Simulation summary

hexagonal CsNaS [P63/mmc, No. 194] by r2SCAN => orientation-averaged phonon thermal conductivity at room temperature 1.430 W/(m K), lattice thermal conductivity perpendicular to the c axis at room temperature 1.671 W/(m K), κL along the c axis at room temperature 0.949 W/(m K), isotopically pure lattice thermal conductivity κ_pure at room temperature, averaged over x, y and z 1.432 W/(m K)
orthorhombic GeNb3C3Sn [Amm2, No. 38] by LDA => computed energy band gap 0.00 eV
monoclinic GeSn3O8 [C2/m, No. 12] by r2SCAN => arithmetic mean of the Voigt and Reuss shear moduli 106.9 GPa, Hill Young's modulus EH 275.3 GPa, Poisson's ratio νH in the Hill approximation 0.287, isotropic aggregate VP 7.281 km s⁻¹, transverse wave speed cT in a polycrystalline solid 3.978 km s⁻¹
AgCdI3 [C2/m] by PBEsol => average high-frequency dielectric constant 5.565, isotropically averaged refractive index n(λ → ∞) 2.359
tetragonal PdAuAgGa [I-4m2, No. 119] by PBEsol (remark: doubtful: the cell is unstable against strain in DFT) => elastic stiffness constant C11 124.9 GPa, elastic stiffness constant C12 194.2 GPa, elastic stiffness constant C13 140.3 GPa, elastic stiffness constant C33 171.7 GPa, elastic stiffness constant C44 36.22 GPa
ZrV3In2C2 [P3m1] by r2SCAN => formation enthalpy -0.51 eV/atom
Y3Zn [P4/mmm] by LDA (remark: without LO-TO splitting) => highest phonon wavenumber at q = 0 (without LO–TO splitting) 149 cm-1
tetragonal AuNi2Zn [I-4m2, No. 119] by PBEsol => elastic stiffness constant C13 165.5 GPa, elastic stiffness constant C33 230.1 GPa, elastic stiffness constant C44 78.32 GPa, Poisson's ratio νH in the Hill approximation 0.363, isotropic aggregate VP 4.578 km s⁻¹, transverse wave speed cT in a polycrystalline solid 2.124 km s⁻¹
cubic ScRhNiLi [F-43m, No. 216] by r2SCAN => calculated density 6.353 g/cm³, avg. NN distance rNN 2.627 angstrom, a-axis length 6.066 angstrom, mean bond length between the Li site and its 8 nearest neighbours 2.627 angstrom
tetragonal SnSi11 [P-4m2, No. 115] by r2SCAN => frequency of the lowest Γ-point optical mode (negative values denote imaginary frequencies) 71.09 cm-1, orientation-averaged phonon thermal conductivity at room temperature 52.74 W/(m K), lattice thermal conductivity perpendicular to the c axis at room temperature 66.18 W/(m K), κL along the c axis at room temperature 25.86 W/(m K), isotopically pure lattice thermal conductivity κ_pure at room temperature, averaged over x, y and z 57.09 W/(m K)
SnGeO4 [I-4m2], -2.4% biaxial strain in the (001) plane, other dimensions held by r2SCAN => avg. NN distance rNN 1.895 angstrom, shortest bond length from Ge to its first coordination sphere 1.859 angstrom, longest Ge–X distance (X = first-shell neighbor) 1.913 angstrom
cubic ZnO2 by r2SCAN => formation enthalpy -0.88 eV/atom; vs lab value: formation enthalpy = -300 kJ/mol